According to LC-ωPBE-D3(BJ)/SMD//B3LYP-D4, Si-N bond scission by aqueous H3PO4 in Si(NH2)2(OH)-NHSiH3 (a model cluster for Si3N4) (with 1 more explicit water and 1 M etchant, adduct-forming associative path) (remark: this method missed its lab check; the vibrations don't confirm a saddle) has an activation free energy ΔG‡ from the isolated reactants to TS1 at 25 °C (H transfer with formation of the Si-O bond) of -0.6 kJ mol⁻¹.

At the ωB97M-V/SMD//B3LYP-D4 level, oxidation of the Si-H bond of Si(SiH3)2F-H by H2O2 in NH3-containing aqueous solution, Si(SiH3)2F-H modelling Si (nonconcerted oxidation, 3 additional explicit H₂O, 1 M preformed etchant complex) (remark: this method missed its lab check; no saddle was found, so a constrained structure stands in for it) shows an activation free energy ΔG‡ from the isolated reactants to TS1 at 25 °C (H transfer with formation of the Si-O bond) of 32.6 kJ mol⁻¹.